DFT results

Q: What does r2SCAN+SOC give for a Pb-on-Ga substitution (PbGa) in SrIrGaO6 [P312] (on 1 of 6 sublattice sites)?
A: The DOS near EF (about ±0.4 eV) is 0.525 states/eV per atom.

Task: estimate the r2SCAN result for the Fe2Pt3(010) surface [Fdd2] (9.7 Å thick) (remark: doubtful: the cells may differ in a second way, such as a distortion that only some of them made, so their differences needn't come from the stated change).
Answer: DOS near EF (about ±0.2 eV) 0.738 states/eV per atom, electron spin polarization in an energy window around EF -59.25 % and maximum local spin moment 3.343 Bohr magnetons